Formula & Space group & Theory & Remark & Onset of direct absorption at 1 per μm [eV] & Theoretical onset above band gap [eV] & Onset of direct absorption at 10 per μm [eV] & Direct absorption at 589 nm [per μm] & Efficiency of an ideal solar cell 0.5 μm thick by direct absorption [%] \\
\hline
K2FeC4O4 & Fddd & r2SCAN shifted to the HSE06 gap & - & 4.69 & 0.05 & 4.71 & 0.00 & 0.0 \\
Ba3AlHO4 & Pnma & r2SCAN shifted to the HSE06 gap & - & 5.31 & 0.00 & 5.63 & 0.00 & 0.0 \\
Sr2BeO3 & Cmce & r2SCAN shifted to the HSE06 gap & - & 5.84 & 0.34 & 6.14 & 0.00 & 0.0 \\
Ac2BrF5 & Immm & r2SCAN shifted to the HSE06 gap & - & 6.85 & 0.17 & 7.42 & 0.00 & 0.0 \\
Ra3SrSn2O6 & P-3m1 & r2SCAN shifted to the HSE06 gap & - & 2.97 & 0.34 & 3.06 & 0.00 & 4.3 \\
Rb2Pt(OH)6 & R-3 & r2SCAN shifted to the HSE06 gap & - & 4.80 & 0.54 & 6.09 & 0.00 & 0.0 \\
NiIn2TiO6 & R3 & r2SCAN+U shifted to the HSE06 gap & - & 4.09 & 0.24 & 4.37 & 0.00 & 0.0 \\
CsLiHgBr4 & P21/m & r2SCAN+rVV10 shifted to the HSE06 gap & - & 3.37 & 0.03 & 3.85 & 0.00 & 1.8 \\
CsB5O6(OH)4·2H2O & C2/c & r2SCAN+rVV10 shifted to the HSE06 gap & - & 8.28 & 0.65 & 9.41 & 0.00 & 0.0 \\
Na2BeF4 & P21/c & r2SCAN shifted to the HSE06 gap & - & 9.50 & 0.28 & 9.92 & 0.00 & 0.0 \\
Ga3ZrCl7 & Cm & r2SCAN+rVV10 shifted to the HSE06 gap & - & 3.17 & 0.06 & 3.40 & 0.00 & 2.9 \\
CaLaGa3O7 & Cmm2 & r2SCAN shifted to the HSE06 gap & - & 5.07 & 0.05 & 5.84 & 0.00 & 0.0 \\
C8H20N2O2Sn & Aea2 & r2SCAN+rVV10 shifted to the HSE06 gap & - & 4.88 & 0.27 & 4.92 & 0.00 & 0.0 \\
C14H12N2O4Pb & P-1 & r2SCAN+rVV10 shifted to the HSE06 gap & - & 3.59 & 0.07 & 3.80 & 0.00 & 0.9 \\
SrCaB2O5 & Pbca & r2SCAN shifted to the HSE06 gap & - & 7.23 & 0.67 & 7.98 & 0.00 & 0.0 \\
NaScGe2Cl8 & P-1 & r2SCAN+rVV10 shifted to the HSE06 gap & - & 4.05 & 0.06 & 4.28 & 0.00 & 0.0 \\
corundum-type Mg4Ta2O9 & - & r2SCAN shifted to the HSE06 gap & - & 6.01 & 0.03 & 6.68 & 0.00 & 0.0 \\
Rb2CoH5 & P4/mmm & r2SCAN shifted to the HSE06 gap & - & 4.13 & 1.00 & 5.24 & 0.00 & 1.1 \\
Cr3SCl7 & P3m1 & r2SCAN+U+rVV10 shifted to the HSE06 gap & - & 3.33 & 0.14 & 3.41 & 0.00 & 2.0 \\
Be2TeSe & I-42d & r2SCAN shifted to the HSE06 gap & - & 4.14 & 1.19 & 4.83 & 0.00 & 0.0 \\
CsPrMo2O8 & Pccm & r2SCAN shifted to the HSE06 gap & 4f levels left out & 5.42 & 0.32 & 5.55 & 0.00 & 0.0 \\
CsUF5 & Imma & r2SCAN+U shifted to the HSE06 gap & - & 4.31 & 0.57 & 6.59 & 0.00 & 0.0 \\
C4H3KO4 & Pbcm & r2SCAN+rVV10 shifted to the HSE06 gap & - & 4.87 & 0.15 & 5.30 & 0.00 & 0.0 \\
Li2Mg3MnO6 & C2/m & r2SCAN+U shifted to the HSE06 gap & - & 3.95 & 0.67 & 4.10 & 0.00 & 0.1 \\
Na2CuBe2O4 & C2/m & r2SCAN shifted to the HSE06 gap & - & 3.84 & 0.10 & 3.90 & 0.00 & 0.2 \\
CaN2Cl2 & C2/m & r2SCAN+rVV10 shifted to the HSE06 gap & - & 7.45 & 0.24 & 7.72 & 0.00 & 0.0 \\
Rb3H3As2O8 & P1 & r2SCAN shifted to the HSE06 gap & - & 6.42 & 0.63 & 7.01 & 0.00 & 0.0 \\
C9H6FNO3S & P-1 & r2SCAN+rVV10 shifted to the HSE06 gap & - & 4.13 & 0.13 & 4.34 & 0.00 & 0.0 \\
C6H9GdO9 & P21 & r2SCAN+rVV10 shifted to the HSE06 gap & - & 6.61 & 0.19 & 7.50 & 0.00 & 0.0 \\
Ca3(PO4)2 (tricalcium phosphate) & Amm2 & r2SCAN shifted to the HSE06 gap & - & 6.98 & 0.58 & 7.75 & 0.00 & 0.0 \\
SiO2 (silica) & C2/m & r2SCAN shifted to the HSE06 gap & - & 9.08 & 1.56 & 9.54 & 0.00 & 0.0 \\
Tl3Ba2PaO6 & C2/m & r2SCAN shifted to the HSE06 gap & - & 3.07 & 0.21 & 3.30 & 0.00 & 3.5 \\